First-principles data

formula & system & theory & remark & result \\
\hline
H-decorated O vacancy near the interface of amorphous Al$_{2}$O$_{3}$ on amorphous In$_{3}$GaZn$_{2}$O$_{8}$ & z = 1.3 Å into amorphous In$_{3}$GaZn$_{2}$O$_{8}$, with z = 0 at interface 1 & HISS & one site in one model; a metastable level in HSE06; the glass itself may hold the carrier; the passivant doesn't stay bonded at the defect; the same calculation in HSE06 missed its lab check & +2/+1 CTL referenced to the VBM of amorphous In$_{3}$GaZn$_{2}$O$_{8}$ 2.47 eV \\
O_i near the a-HfO$_{2}$/a-In$_{3}$GaZn$_{2}$O$_{8}$ interface & 0.9 Å into the amorphous HfO2 from interface 1, bonded to 2 Hf + 1 O at charge +1, bonded to 1 Hf + 1 In + 1 Zn at charge -2 & TASK & one site in one model; the same calculation in HSE06 missed its lab check & +1/0 CTL referenced to the VBM of amorphous In$_{3}$GaZn$_{2}$O$_{8}$ 0.22 eV; 0/-2 CTL referenced to the VBM of amorphous In$_{3}$GaZn$_{2}$O$_{8}$ 0.49 eV \\